{"formula": "monoclinic Ti₃Pb₂O₈", "sg": "C2/m", "case": "Clᵢ", "xc": "r2SCAN+rVV10, against HSE06's band edges", "donor depth below Ec [eV]": 2.02, "energy of the defect's acceptor level (E_VBM = 0) [eV]": 0.79, "depth ΔE of the deepest defect level from the closer of Ec and Ev [eV]": 0.79}
{"formula": "alpha-arsenic monosulfide", "case": "Ge_As", "xc": "r2SCAN+rVV10, against HSE06's band edges", "donor depth below Ec [eV]": 2.11, "energy of the defect's acceptor level (E_VBM = 0) [eV]": 0.89, "depth ΔE of the deepest defect level from the closer of Ec and Ev [eV]": 0.89, "defect emission peak energy [eV]": 1.18, "defect capture barrier Eb (classical) [eV]": 1.85}
{"formula": "monoclinic TcRb₃N₃", "sg": "P2₁/c", "case": "Hᵢ", "xc": "r2SCAN, against HSE06's band edges", "donor depth below Ec [eV]": 1.07, "energy of the defect's acceptor level (E_VBM = 0) [eV]": 1.19, "depth ΔE of the deepest defect level from the closer of Ec and Ev [eV]": 1.07}
{"formula": "orthorhombic MgSiAsP", "sg": "I2₁2₁2₁", "case": "Agᵢ", "xc": "a hydrogen-like model (on r2SCAN's band mass)", "remark": "a hydrogen-like estimate", "donor depth below Ec [eV]": 0.04, "depth ΔE of the deepest defect level from the closer of Ec and Ev [eV]": 0.04}